Calculated properties

Task: estimate the r2SCAN+D3(BJ)-ATM result for the (11-20) facet of CdZnSe2 (P3m1) (6.2 Å film).
Answer: E_vac − E_VBM 6.09 eV

Q: What does GFN1-xTB (tight binding) give for SnGeSi22 (P1)?
A: The atomic volume is 22.4 Å³/atom.

Q: What does DFT-PBEsol give for a neutral vacancy on the aluminum sublattice (VAl) in MoAlB MAB phase (30-atom cell)?
A: The density of states N(E) averaged over approximately E_F ± 0.4 eV is 0.243 states/eV per atom.

Task: estimate the DFT-HSE06 result for an indium substitutional on germanium (InGe) (site 3 of 5) in Ge5Si (P-3m1) (10% In) (remark: doubtful).
Answer: total spin magnetic moment of the cell 0.000 Bohr magnetons and maximum atom-resolved spin moment 0.000 Bohr magnetons